| formula | system | method | remark | result |
|---|---|---|---|---|
| initially bare (110)-oriented rutile TiO2 after a surface uptake of 5.2 × 10¹⁴ HBr/cm² | reaction HBr(g) → HBr(surface, split or whole), 1.15 nm² slab cell | RPBE//r2SCAN+rVV10 | not checked against measurements; sensitive to the slab's thickness | average ΔE of reaction over the coverage range from zero to the present coverage -0.09 eV; mean reaction energy between 3.5 nm⁻² and this coverage 0.62 eV |
| adsorbate-free Cu(111) | surface Cu atom (bonded to 9 Cu, and to Cl of the adsorbate; 0.1 Å above the adsorbate-free surface's top heavy atom; one of 3 alike) beside the adsorbed product of the step MoO2Cl2 → MoO2Cl* + Cl*, areal coverage of 1.14 per square nanometer | PBEsol ΔSCF on r2SCAN+rVV10 geometries | its lab check passed, but had no case like this; the product may have lower forms | Cu 2p3/2 core-level binding energy relative to EF (calibrated against one experimental peak) 932.58 eV; Cu 2p3/2 chemical shift referenced to the substrate's own Cu 2p3/2 line -0.23 eV |
| hydroxylated α-Al2O3(0001), with 15.3 bridging OH per nm², after replacing 10.2 OH per nm² by Br | reaction OH(surface) + HBr(g) → Br(surface) + H2O(g), 1.37 nm² cell | r2SCAN+rVV10 | not checked against measurements; a rebuilt layer, which a real surface needn't reach | average ΔE of reaction over the coverage range from zero to the present coverage 0.56 eV; mean reaction energy between 5.1 nm⁻² and this coverage 0.65 eV |
| a shorted capacitor of wurtzite AlN (0001) between Ir(110) electrodes | 8 cation planes thick, fcc Ir strained to fit the film, abrupt single-domain model | PBEsol on r2SCAN+rVV10 geometries | not checked against measurements | through-thickness electric field in the film (positive along P, negative against it) -2.7 MV/cm |
| (111)-oriented TiN with O on every N site of the next growth layer and H attached to one of every three such O atoms | O atom (in C5H14AlO; bonded to H, C and Al; donating an H bond to O) of reacted AlMe2(OiPr) (turned into C5H14AlO (with H from the slab, on O)), areal coverage of 1.08 per square nanometer | r2SCAN+rVV10 | an idealized termination; other products may be lower | bond length d(O-H) 1.04 Å; bond length d(O-C) 1.46 Å; bond length d(O-Al) 1.85 Å; H···acceptor distance of the hydrogen bond donated to O 1.43 Å; height above the topmost non-hydrogen atom of the adsorbate-free surface 2.1 Å |
| nitrogen substituting for oxygen in amorphous InGaZnO4 | EF = EC, μ = ½E(N2) and ½E(O2), site with original d(O–Ga) = 1.84 Å, d(O–Zn) = 1.96 Å, d(O–In) = 2.19 Å | DD-PBE0 | a learned potential made the glass; not checked against measurements, and a related check on crystals missed; a single hole may be bound too weakly; one site in one model | defect formation energy, q = 0 4.46 eV |
| Sc-doped monoclinic Hf0.5Zr0.5O2 (P21/c) with 6.25% of cation sites doped, charge-compensating O vacancies on 1.56% of O sites and uncompensated O vacancies on a further 3.12% | 0 GPa, Hf15Zr15Sc2O61 quasirandom supercell, single configuration | HSE06 on r2SCAN+rVV10 geometries | not checked against measurements | E − E_Pca2_1 -51.4 meV per formula unit |
| hydrolytic cleavage of the silicon–oxygen bond of the SiO2 model compound Si(OH)3-OSi(OH)3 by H3O⁺ in aqueous acid | 2 additional explicit H₂O, etchant at 1 mol L⁻¹, associative reaction path | ωB97M-V/SMD//B3LYP-D4 | this method missed its lab check; probably too high, as the hydronium must stay beside the bond | gas-phase electronic contribution to the activation free energy at 25 °C -62.4 kJ mol⁻¹; implicit-solvent correction to the activation free energy at 25 °C 84.4 kJ mol⁻¹; ΔZPVE term in ΔG‡ (25 °C) 8.2 kJ mol⁻¹; thermal enthalpy contribution to the Gibbs free energy of activation at 25 °C -1.8 kJ mol⁻¹; −TΔS‡ at 25 °C 53.8 kJ mol⁻¹ |